Calculated properties

Cs2CrBr2Cl2 [Cmce] by r2SCAN+U+rVV10 shifted to the HSE06 gap → RI (long-wavelength limit) 1.76, electronic part of the relative permittivity (εel) 3.10, real refractive index (589 nm) 1.82, zero-frequency electronic birefringence Δn(0) 0.039, birefringence value (Δn) at λ = 589 nm 0.087, V-number 12
C3H5N3O2 [Pna2_1] by r2SCAN+rVV10 shifted to the HSE06 gap → RI (long-wavelength limit) 1.65, electronic part of the relative permittivity (εel) 2.71, real refractive index (589 nm) 1.67, zero-frequency electronic birefringence Δn(0) 0.207, birefringence value (Δn) at λ = 589 nm 0.220, V-number 44
Ac(CN2)Br [P2_1/m] by r2SCAN shifted to the HSE06 gap → RI (long-wavelength limit) 2.06, electronic part of the relative permittivity (εel) 4.23, real refractive index (589 nm) 2.11, zero-frequency electronic birefringence Δn(0) 0.394, birefringence value (Δn) at λ = 589 nm 0.436, V-number 31
ScSbO3 [C2/c] by r2SCAN shifted to the HSE06 gap → RI (long-wavelength limit) 2.16, electronic part of the relative permittivity (εel) 4.65, real refractive index (589 nm) 2.23, zero-frequency electronic birefringence Δn(0) 0.098, birefringence value (Δn) at λ = 589 nm 0.111, V-number 23
FrSr2Nb3O10 [P4/mmm] by r2SCAN shifted to the HSE06 gap → RI (long-wavelength limit) 2.05, electronic part of the relative permittivity (εel) 4.20, real refractive index (589 nm) 2.10, zero-frequency electronic birefringence Δn(0) 0.044, birefringence value (Δn) at λ = 589 nm 0.038, V-number 26
aravaipaite (Pb3AlF9·H2O) [P-1] by r2SCAN shifted to the HSE06 gap → RI (long-wavelength limit) 1.71, electronic part of the relative permittivity (εel) 2.93, real refractive index (589 nm) 1.74, zero-frequency electronic birefringence Δn(0) 0.008, birefringence value (Δn) at λ = 589 nm 0.009, V-number 44 [measured: refractive index 1.69 (aravaipaite, single crystal, at 589 nm, middle principal value)]
CsLaMgI6 [P312] by r2SCAN shifted to the HSE06 gap + spin-orbit coupling → RI (long-wavelength limit) 1.87, electronic part of the relative permittivity (εel) 3.49, real refractive index (589 nm) 1.93, zero-frequency electronic birefringence Δn(0) 0.035, birefringence value (Δn) at λ = 589 nm 0.046, V-number 19
Li2LaCeS4 [P2/m] by r2SCAN shifted to the HSE06 gap → RI (long-wavelength limit) 2.15, electronic part of the relative permittivity (εel) 4.64, real refractive index (589 nm) 2.22, zero-frequency electronic birefringence Δn(0) 0.093, birefringence value (Δn) at λ = 589 nm 0.107, photon energy at which the direct absorption coefficient reaches 1 μm⁻¹ 2.85 eV